ZnPdMg₂ [Fm-3m], wavelength: 633, thickness: 10 by PBEsol, from the optical spectrum → free-carrier plasma energy 8.07 eV
CrRb₂Se₂ [Immm] by r2SCAN+rVV10 → calculated band gap 1.73 eV
cubic cesium germanium bromide [Pm-3m] by r2SCAN+rVV10 → volumetric mass density 4.46 g/cm³, formation energy ΔEcp relative to the most competing phases 10 meV/atom, cohesive energy 3.09 eV/atom
AlRhO3 [R3m] by GW (G0W0 from r2SCAN) → calculated band gap 3.55 eV